Formula & Symmetry & Case & measured & Theory & Photon energy at which the absorption coefficient reaches 10 μm⁻¹ [eV] & Reflectance R at λ = 589 nm [%] & Refractive index n (λ = 589 nm) & 589 nm extinction coefficient & Refractive index n (λ = 193 nm) & 193 nm extinction coefficient \\
\hline
SrBi2O6 & P-31m & +2% uniaxial strain along [11-20] & - & GGA-PBEsol & 2.396 & 20.21 & 2.588 & 0.316 & 2.405 & 0.699 \\
Mg2CuGaSe4 & I-4 & pressurized to 6 GPa & - & r2SCAN meta-GGA & 2.775 & 21.80 & 2.748 & 0.092 & 2.784 & 1.758 \\
lead monotelluride & P63/mmc & +2% uniaxial deformation along [0001] & unstrained PbTe (Fm-3m): refractive index = 5.66 (at 10000 nm, 300 K) & HSE06 hybrid DFT & 1.942 & 53.54 & 6.207 & 1.222 & 0.823 & 2.160 \\
selenious anhydride & Pmc21 & biaxial ε_∥ = -2%, (010) plane & unstrained SeO2 (P42/mbc): refractive index = 1.76 (at 589 nm) & r2SCAN+D3(BJ) & 4.470 & 13.88 & 2.188 & 0.000 & 2.292 & 1.231 \\
BaAs2Nb2O9 & I4/mmm & - & - & r2SCAN+D3(BJ) & 3.218 & 21.56 & 2.734 & 0.004 & 1.829 & 1.373 \\
AgAlO2 & Pna21 & +1% biaxial strain in the (001) plane & - & GGA-PBEsol & 3.588 & 13.51 & 2.145 & 0.171 & 2.114 & 0.872 \\
stillwellite-type lead borophosphate & - & biaxial ε_∥ = +2.4%, (10-10) plane & - & HSE06 hybrid DFT & 6.313 & 8.242 & 1.805 & 0.000 & 2.367 & 0.194 \\
Al2GeS & I-42d & - & - & mBJ & 2.603 & 29.93 & 3.416 & 0.011 & 1.418 & 1.981 \\
BeZnSi2As4 & I-42m & - & - & GGA-PBEsol & 1.911 & 36.72 & 3.971 & 0.625 & 1.300 & 2.685 \\
Ba2ZnF6 & I4/mmm & - & - & r2SCAN meta-GGA & 7.123 & 5.249 & 1.594 & 0.000 & 1.792 & 0.000 \\
Cd5MgSTe5 & Pmm2 & - & - & HSE06 hybrid DFT & 3.066 & 22.43 & 2.786 & 0.181 & 1.876 & 1.848 \\
CaTiBr6 & R-3 & - & - & GGA-PBEsol & 1.602 & 27.92 & 2.133 & 1.421 & 1.861 & 0.906 \\
Cu3AsS4 & I-42m & pressurized to 4.5 GPa & Cu3AsS4 (enargite, Pmn21) at ambient pressure: refractive index = 3.089 (middle principal value) & r2SCAN meta-GGA & 0.911 & 28.18 & 3.108 & 0.659 & 2.237 & 1.385 \\
FrKScAgCl6 & F-43m & - & - & r2SCAN meta-GGA & 4.402 & 9.629 & 1.900 & 0.000 & 1.701 & 0.265 \\
BaAg2SiS3Se & P1 & - & - & r2SCAN0 & 4.465 & 15.98 & 2.332 & 0.000 & 2.548 & 1.326 \\
antifluorite Mg2Ge & Fm-3m & -1% uniaxial strain along [001] & unstrained Mg2Ge (Fm-3m): refractive index = 3.9 (at 550 nm, approximate value) & HSE06 hybrid DFT & 2.348 & 41.21 & 4.582 & 0.135 & 0.690 & 2.363 \\